Formula, Space group, System, Functional, "Electronic band gap used (HSE06 hybrid functional, spin-orbit effects included) [eV]"
PbCu2O2, #15, "temperature: 600, bands: hse06, carriers: holes, doping: 19", r2SCAN's bands fitted to HSE06's (with spin-orbit coupling), 1.57